Calculated properties

compound, symmetry, system, functional, remark, result
cinnabar-type HgTe, -, -, DFT-PBE, doubtful, a-axis lattice constant 4.694 Å
MgZnGa4O8, F-43m, -, GFN1-xTB (tight binding), -, S-wave velocity of the polycrystalline material 2.694 km/s; elastic Debye temperature θD 400.2 K
TaHf5CN5, "P3m1, trigonal", -, DFT-PBEsol, doubtful, DOS near EF (about ±0.4 eV) 0.308 states/eV per atom
CaZrO3, "Imma, orthorhombic", -, rigid-ion Morse (force field), -, elastic Debye temperature θD 642.7 K
HfZr2Si3O12, P2, -, SevenNet-0 (machine-learned potential), -, bulk modulus 48 GPa
ZnCd2Hg3S3Te3, "Cm, monoclinic", -, DFT-r2SCAN, -, calculated energy of the lowest unoccupied state relative to the highest occupied state 0.000 eV
BaFe2PAs, "I4mm, tetragonal", "(100) surface, 3.9 Å film", RPBE, doubtful: it includes the strain energy of another functional's geometry, specific surface energy 1.24 J m-2
Co2GaAs, "P21, monoclinic", "(001) surface, 9.4 Å film", DFT-PBE, -, electron work function 4.49 eV